r2SCAN gives NaCaTa2N4 [P2/m] a density of 8.386 g/cm³, a mean distance to the nearest neighbour of 2.210 Å, a mean distance from Ca to its 6 nearest neighbours of 2.440 Å and a mean distance from Na to its 6 nearest neighbours of 2.457 Å.
PBEsol predicts that Ti₂CuAl₃ [P6₃/mmc, #194] has a density of 4.474 g/cm³, a mean distance to the nearest neighbour of 2.580 Å, a lattice constant a of 5.129 Å, a lattice constant c of 7.828 Å and a mean distance from Cu to its 6 nearest neighbours of 2.470 Å.
HSE06 predicts that Zn6S2Te3Se [P1] has a density of 5.145 g/cm³, a mean distance to the nearest neighbour of 2.443 Å, a lattice constant a of 7.121 Å, a lattice constant b of 7.137 Å, a lattice constant c of 7.137 Å and a mean distance from Se to its 4 nearest neighbours of 2.494 Å.
PBEsol gives FeCo3B4 [Cm] a density of 7.544 g/cm³, a mean distance to the nearest neighbour of 1.957 Å, a lattice constant a of 5.533 Å, a lattice constant b of 6.095 Å, a lattice constant c of 3.857 Å and a β of the conventional cell of 111.0 °.
r2SCAN gives TaW₃Mo₄ [P2/m, #10] a density of 14.49 g/cm³, a mean distance to the nearest neighbour of 2.730 Å, a lattice constant a of 2.754 Å, a lattice constant b of 8.962 Å, a lattice constant c of 5.262 Å and a β of the conventional cell of 99.95 °.
r2SCAN predicts that ZrTiTaGe₂ [Cmmm, #65] has a density of 8.957 g/cm³, a mean distance to the nearest neighbour of 2.608 Å, a lattice constant a of 9.635 Å, a lattice constant b of 9.830 Å, a lattice constant c of 3.643 Å and a mean distance from Ti to its 6 nearest neighbours of 2.693 Å.
HSE06 predicts that Be₆Hg₂MgZn₃Te₁₂ [Cm, #8] has a density of 5.677 g/cm³, a mean distance to the nearest neighbour of 2.530 Å, a lattice constant a of 42.81 Å, a lattice constant b of 4.207 Å, a lattice constant c of 7.275 Å and a β of the conventional cell of 99.78 °.
PBEsol gives Fe₁₀GaSn₅ [Immm, #71] a density of 9.093 g/cm³, a mean distance to the nearest neighbour of 2.511 Å, a lattice constant a of 6.390 Å, a lattice constant b of 8.228 Å, a lattice constant c of 8.487 Å and a mean distance from Ga to its 12 nearest neighbours of 2.691 Å.
r2SCAN gives Fe4Co8In3Ga [Pm-3m] a density of 9.064 g/cm³, a mean distance to the nearest neighbour of 2.505 Å, a lattice constant a of 5.879 Å, a mean distance from Ga to its 8 nearest neighbours of 2.464 Å and a mean distance from In to its 8 nearest neighbours of 2.574 Å.
r2SCAN+D3(BJ) gives Ni₂SSe₃ [C2/m, #12] a density of 6.226 g/cm³, a mean distance to the nearest neighbour of 2.309 Å, a lattice constant a of 9.758 Å, a lattice constant b of 6.982 Å, a lattice constant c of 7.771 Å and a β of the conventional cell of 128.9 °.
HSE06 predicts that Pb₃SrO₄ [Cmmm, #65] has a density of 9.130 g/cm³, a mean distance to the nearest neighbour of 2.575 Å, a lattice constant a of 7.367 Å, a lattice constant b of 10.39 Å, a lattice constant c of 3.674 Å and a mean distance from Pb to its 6 nearest neighbours of 2.616 Å.
r2SCAN gives Hf₃Ni₂Ge₄ [C2/m, #12] a density of 10.84 g/cm³, a mean distance to the nearest neighbour of 2.455 Å, a lattice constant a of 10.02 Å, a lattice constant b of 3.983 Å, a lattice constant c of 7.670 Å and a β of the conventional cell of 109.1 °.